Simulation summary

Formula & Space group & Method & dν/dP of the highest-wavenumber mode [cm-1/GPa] & −∂ln ν/∂ln V for the topmost phonon mode & Minimum of −∂ln ω$_i$/∂ln V over modes with ω$_i$ ≥ 50 cm-1 & Bulk modulus of elasticity [GPa] \\
\hline
CsCoF$_3$ & C2/m & r2SCAN+U & 15.1 & 1.53 & 0.05 & 48 \\
Zr$_3$Cu$_4$Si$_6$ & I4/mmm & DFT (r2SCAN) & 5.0 & 1.39 & 1.31 & 141 \\
Hf$_4$AlC$_3$ & P6$_3$/mmc & DFT (r2SCAN) & 3.7 & 1.01 & 0.8 & 177 \\
ullmannite-type BiIrTe & - & DFT (r2SCAN) & 3.2 & 2.10 & 0.5 & 120 \\